Simulation summary

Task: estimate the HSE06 on r2SCAN geometries result for an O atom (bonded to 2 In, 1 Ga and 1 Zn; 2.78 Å from the defect) at an O vacancy holding one H (charge +1; as H on metal; the missing O was bonded to 3 In and 1 Zn; nearest metals Zn at 1.8 Å, In at 2.2 Å, In at 2.3 Å, In at 2.5 Å and Zn at 3.0 Å) in non-crystalline InGaZnO4 (remark: such values missed their lab check; a learned potential made the glass).
Answer: ¹⁷O C_Q 1.98 MHz